β-Ga2O3 (C2/m), P on O's site, on the O site with 3 Ga neighbours at a mean 1.91 Å, net spin 0 μB at charge +1 and 1 μB at charge 0, in a metastable form at charge +1; HISS (remark: a lower electronic state was found; one charge is never the lowest (negative U); such values missed their lab check); structural relaxation energy of the q = +1 state from the atomic positions of the q = 0 state: 2.56 eV
o-HfO2 (No. 29), In_Hf defect, N↑ − N↓ equivalent to 1 μB at q = 0 and 0 μB at q = -1; HISS (remark: the same atoms are lower as another defect; such values missed their lab check); structural relaxation energy of the q = 0 state from the atomic positions of the q = -1 state: 1.29 eV; dimensionless Huang–Rhys coupling constant S for the defect relaxing in charge state 0 from its charge -1 geometry: 41; effective phonon energy at charge 0, 0/-1 configuration coordinate: 26 meV; structural relaxation energy of the q = -1 state from the atomic positions of the q = 0 state: 1.41 eV; dimensionless Huang–Rhys coupling constant S for the defect relaxing in charge state -1 from its charge 0 geometry: 43; effective phonon energy at charge -1, 0/-1 configuration coordinate: 28 meV
rutile TiO2, Co_Ti defect, N↑ − N↓ equivalent to 4 μB at q = -1 and 3 μB at q = -2; HISS (remark: the spin is unsure; depends on the cell's size; such values missed their lab check); structural relaxation energy of the q = -1 state from the atomic positions of the q = -2 state: 0.92 eV; dimensionless Huang–Rhys coupling constant S for the defect relaxing in charge state -1 from its charge -2 geometry: 12; effective phonon energy at charge -1, -1/-2 configuration coordinate: 72 meV; structural relaxation energy of the q = -2 state from the atomic positions of the q = -1 state: 0.90 eV; dimensionless Huang–Rhys coupling constant S for the defect relaxing in charge state -2 from its charge -1 geometry: 12; effective phonon energy at charge -2, -1/-2 configuration coordinate: 69 meV
4H-SiC (P63mc), Cl on C's site next to interstitial F, on the hexagonal site of C, net spin 0 μB at charge 0 and 1 μB at charge -1, in a metastable form at charge 0; HSE06 (remark: a lower electronic state was found; such values missed their lab check); structural relaxation energy of the q = 0 state from the atomic positions of the q = -1 state: 0.55 eV; dimensionless Huang–Rhys coupling constant S for the defect relaxing in charge state 0 from its charge -1 geometry: 11; effective phonon energy at charge 0, 0/-1 configuration coordinate: 44 meV; structural relaxation energy of the q = -1 state from the atomic positions of the q = 0 state: 0.42 eV; dimensionless Huang–Rhys coupling constant S for the defect relaxing in charge state -1 from its charge 0 geometry: 8.6; effective phonon energy at charge -1, 0/-1 configuration coordinate: 41 meV
argutite (GeO2), Cr_Ge defect, N↑ − N↓ equivalent to 1 μB at q = +1 and 2 μB at q = 0; HSE06 (remark: such values missed their lab check); structural relaxation energy of the q = +1 state from the atomic positions of the q = 0 state: 0.75 eV; dimensionless Huang–Rhys coupling constant S for the defect relaxing in charge state +1 from its charge 0 geometry: 9.9; effective phonon energy at charge +1, +1/0 configuration coordinate: 67 meV; structural relaxation energy of the q = 0 state from the atomic positions of the q = +1 state: 0.79 eV; dimensionless Huang–Rhys coupling constant S for the defect relaxing in charge state 0 from its charge +1 geometry: 10; effective phonon energy at charge 0, +1/0 configuration coordinate: 69 meV
zinc-blende GaP (F-43m), Cl on P's site, net spin 1 μB at charge +1 and 0 μB at charge 0; r²SCAN (remark: one charge is never the lowest (negative U); from an extrapolated curve; such values missed their lab check); structural relaxation energy of the q = +1 state from the atomic positions of the q = 0 state: 1.36 eV
corundum (Al2O3), Bi on Al's site, net spin 1 μB at charge +1 and 0 μB at charge 0; HISS (remark: such values missed their lab check); structural relaxation energy of the q = +1 state from the atomic positions of the q = 0 state: 1.25 eV; dimensionless Huang–Rhys coupling constant S for the defect relaxing in charge state +1 from its charge 0 geometry: 25; effective phonon energy at charge +1, +1/0 configuration coordinate: 39 meV; structural relaxation energy of the q = 0 state from the atomic positions of the q = +1 state: 1.37 eV; dimensionless Huang–Rhys coupling constant S for the defect relaxing in charge state 0 from its charge +1 geometry: 28; effective phonon energy at charge 0, +1/0 configuration coordinate: 40 meV
β-Si3N4, C_Si-C_Si pair, total magnetic moment 0 μB for q = -2 and 1 μB for q = -3, metastable configuration at q = -2; HSE06 (remark: it has rearranged away from the named sites; one charge is never the lowest (negative U); such values missed their lab check); structural relaxation energy of the q = -2 state from the atomic positions of the q = -3 state: 1.45 eV; structural relaxation energy of the q = -3 state from the atomic positions of the q = -2 state: 2.24 eV
cubic In2O3, Au_In defect, on In bonded to 6 O at 2.18 Å on average, magnetization 1 μB per cell at charge +1 and 0 μB per cell at charge 0, not the lowest-energy form at charge 0; HISS (remark: one charge is never the lowest (negative U); such values missed their lab check); structural relaxation energy of the q = +1 state from the atomic positions of the q = 0 state: 1.22 eV; dimensionless Huang–Rhys coupling constant S for the defect relaxing in charge state +1 from its charge 0 geometry: 31; effective phonon energy at charge +1, +1/0 configuration coordinate: 36 meV; structural relaxation energy of the q = 0 state from the atomic positions of the q = +1 state: 1.39 eV; dimensionless Huang–Rhys coupling constant S for the defect relaxing in charge state 0 from its charge +1 geometry: 43; effective phonon energy at charge 0, +1/0 configuration coordinate: 29 meV
Si, Se_Si-Au_Si pair, N↑ − N↓ equivalent to 2 μB at q = +1 and 1 μB at q = 0; HISS (remark: the spin is unsure; such values missed their lab check); structural relaxation energy of the q = +1 state from the atomic positions of the q = 0 state: 0.19 eV; dimensionless Huang–Rhys coupling constant S for the defect relaxing in charge state +1 from its charge 0 geometry: 12; effective phonon energy at charge +1, +1/0 configuration coordinate: 16 meV; structural relaxation energy of the q = 0 state from the atomic positions of the q = +1 state: 0.17 eV; dimensionless Huang–Rhys coupling constant S for the defect relaxing in charge state 0 from its charge +1 geometry: 11; effective phonon energy at charge 0, +1/0 configuration coordinate: 15 meV
zinc-blende BP (F-43m), Cl on P's site; DD-RSH-CAM (remark: unreliable, as a larger cell changes the relaxation energy greatly); lattice relaxation energy for electron capture by the +2 charge state: 0.19 eV
AlN, P_Al defect, N↑ − N↓ equivalent to 0 μB at q = +2 and 1 μB at q = +1; HISS (remark: one charge is never the lowest (negative U); such values missed their lab check); structural relaxation energy of the q = +2 state from the atomic positions of the q = +1 state: 2.08 eV; dimensionless Huang–Rhys coupling constant S for the defect relaxing in charge state +2 from its charge +1 geometry: 30; effective phonon energy at charge +2, +2/+1 configuration coordinate: 67 meV; effective phonon energy at charge +1, +2/+1 configuration coordinate: 62 meV; emission linewidth at 0 K for hole capture by the +1 charge state: 0.89 eV